Simulation summary

According to PBEsol, RhRu [R-3m, rhombohedral] has an atomic volume of 13.4 Å³/atom.

According to PBE+D3(BJ), a sheet of BiSbTe3 (+1.5% biaxial strain in its plane) has an ionization potential (IP) of 5.21 eV.

At the PBEsol level, GeSi3 [R3m, rhombohedral] (biaxial ε∥ = -0.75%, (0001) plane) shows an elastic strain energy of 1.568 meV/atom and a ⟨σ∥⟩ (tension positive) of -1.592 GPa.

According to PBE, A15 IrMo3 (biaxial ε∥ = -1.2%, (001) plane) has a density of states within about 0.2 eV of the Fermi energy of 1.145 states/eV per atom.